First-principles data

## (011)-oriented HfTi2N2 surface (Immm)
r²SCAN results
surface energy: 2.3 J m⁻²

## (310)-oriented LiTi4N4 surface (I4/m)
r²SCAN results
surface energy: 1.4 J m⁻²

## (100)-oriented Ni5GeP surface (P4/mmm), non-spin-polarized
r²SCAN results
surface energy: 1.9 J m⁻²

## Ta2Ru (I4/mmm), (116) surface
r²SCAN results
surface energy: 2.8 J m⁻²

## Dy2Ir2Sn (C2/c), (101) surface
r²SCAN results
surface energy: 1.2 J m⁻²

## (01-1)-oriented Ba17HgCr12S36 surface (P1)
r²SCAN results
remark: may be polar
surface energy: 0.6 J m⁻²

## (20-1)-oriented Gd2Os surface (P2_1/m)
r2SCAN+rVV10 results
surface energy: 1.3 J m⁻²

## (310)-oriented Si7C surface (P-43m)
r2SCAN+rVV10 results
surface energy: 1.4 J m⁻²

## (331)-oriented ScMg2Ag surface (Fm-3m)
r²SCAN results
surface energy: 1.0 J m⁻²

## Fe3GaAl2 (P63/mmc), (10-11) surface
r²SCAN results
surface energy: 1.6 J m⁻²

## (02-21)-oriented InSnSb surface (P3m1)
r2SCAN+rVV10 results
surface energy: 0.6 J m⁻²

## (131)-oriented Hf5NbN6 surface (C2/m)
GGA-PBEsol results
surface energy: 1.6 J m⁻²